First-principles data

optPBE-vdW run on Zr4TaN4(001) (space group #87), 4.6 Å thick layer finished: work function = 3.18 eV
r2SCAN meta-GGA run on Ni3GeSe4 (space group I-42m), (100) surface, 13.4 Å film finished: work function = 4.89 eV
r2SCAN meta-GGA run on Ni3P, film, in (001) orientation,, ~10 Å thick, outermost Ni replaced by Cu finished: work function = 3.73 eV
PBEsol+SOC run on Ni2Si, film, in (100) orientation,, ~8 Å thick, outermost Ni replaced by Co finished: work function = 4.80 eV
DFT (PBEsol) run on Cr2ZnC(11-20) (space group #166), 7.0 Å thick layer finished: work function = 4.07 eV
r2SCAN meta-GGA run on CoPt3(11-20) (space group #166), 5.4 Å thick layer finished: work function = 5.22 eV
r2SCAN+rVV10 run on TiV3(001) (space group #63), 8.4 Å thick layer finished: work function = 4.66 eV
SCAN+rVV10 run on Rh3Cu4 (space group I4/mmm), (110) surface, 9.4 Å film finished: work function = 5.05 eV
r2SCAN meta-GGA run on Y3Ru2Au(110) (space group #123), 7.2 Å thick layer finished: work function = 3.69 eV
DFT (PBEsol) run on Mg4Pt5Cu(101) (space group #123), 11.6 Å thick layer finished: work function = 3.93 eV
DFT (PBEsol) run on MgYScAl (space group F-43m), (110) surface, 7.5 Å film finished: work function = 3.90 eV
HSE06 hybrid DFT run on Mg4Sc5Al(110) (space group #123), 5.0 Å thick layer finished: work function = 3.63 eV
HSE06 hybrid DFT run on Mg3TiRh4(11-20) (space group #166), 4.3 Å thick layer finished: work function = 4.16 eV
r2SCAN meta-GGA run on In3SbTe2 (space group Immm), (100) surface, 8.6 Å film finished: work function = 4.51 eV
rMS-RPBEl run on Pt6Ni2Al, film, in (001) orientation,, thickness t ≈ 8 Å (ordered-cell indices), Ir substitution at the outermost Pt sites (remark: doubtful) finished: work function = 5.06 eV
DFT (PBEsol) run on fluorite NpO2(110), 5.6 Å thick layer (remark: doubtful) finished: work function = 2.87 eV
DFT (PBEsol) run on Ta3Mo, film, in (001) orientation,, thickness ≈ 11 Å, indexed as {332} in the underlying cubic cell, Nb substituted for the outermost Ta finished: work function = 3.94 eV
HSE06 hybrid DFT run on LaRh2Si2(100) (space group #139), 8.2 Å thick layer finished: work function = 4.06 eV
HSE06 hybrid DFT run on Sc2IrCoGa4(010) (space group #38), 10.2 Å thick layer finished: work function = 4.39 eV
r2SCAN meta-GGA run on In2Te, film, in (110) orientation,, thickness ≈ 12 Å finished: work function = 4.24 eV
DFT-LDA run on IrPdZnSn(100) (space group #119), 8.3 Å thick layer finished: work function = 4.50 eV
r2SCAN meta-GGA run on ZrAg2In(110) (space group #99), 9.0 Å thick layer finished: work function = 4.03 eV
DFT-LDA run on Pb4SnTe5(100) (space group #139), 6.8 Å thick layer finished: work function = 4.53 eV
DFT-LDA run on RhNiZn2 (space group Fm-3m), (110) surface, 8.2 Å film finished: work function = 5.01 eV
DFT (PBEsol) run on Mg2Sc3Cu(110) (space group #123), 9.2 Å thick layer finished: work function = 3.51 eV
r2SCAN meta-GGA run on CaMnSb2 (space group P4/nmm), (101) surface, 11.9 Å film (remark: not the ground state; doubtful) finished: work function = 4.29 eV
HSE06 hybrid DFT run on MoCo2Al(110) (space group #123), 7.6 Å thick layer finished: work function = 4.57 eV
DFT (PBEsol) run on Co2Al5(11-20) (space group #166), 5.5 Å thick layer finished: work function = 4.27 eV
optB88-vdW run on PtCuAl(110) (space group #216), 8.2 Å thick layer finished: work function = 4.85 eV
DFT-LDA run on KAgF3(001) (space group #62), 12.0 Å thick layer (remark: doubtful: the cells may differ in a second way, such as a distortion that only some of them made, so their differences needn't come from the stated change) finished: work function = 6.58 eV
WC run on BaCo2N2, (101) film, about 8 Å thick (on the ordered crystal's own axes), with Fe for the outermost Co finished: work function = 2.73 eV
DFT (PBEsol) run on BaCu2Al(010) (space group #59), 10.4 Å thick layer finished: work function = 3.44 eV